Calculated properties

KAsO3 (Immm); DFT (r2SCAN); E_form -1.53 eV/atom
vanadium lead germanide (VPbGe) (P3112, trigonal); PET-OMat-S (machine-learned potential); E_form 0.34 eV/atom
CH3SiNO (Pnma); SevenNet-l3i5+D3(BJ) (machine-learned potential); E_form -0.29 eV/atom
Co2O (P-31m); DFT (PBEsol); E_form -0.21 eV/atom
nickel aluminum gallium silicide (Ni6AlGaSi4) (P6/mmm, hexagonal); DFT (LDA) (remark: doubtful: it includes the strain energy of another functional's geometry); E_form -0.52 eV/atom
intermetallic MnAu2Al (Pmmm, orthorhombic); hybrid DFT (HSE06) (remark: doubtful: it includes the strain energy of another functional's geometry); E_form -0.35 eV/atom
Sc3Au2In (P4/mmm); DFT (r2SCAN); E_form -0.77 eV/atom
Nb5TaC3Te6 (Cm, monoclinic); PET-OMat-S (machine-learned potential) (remark: doubtful: it includes the strain energy of another functional's geometry); E_form -0.52 eV/atom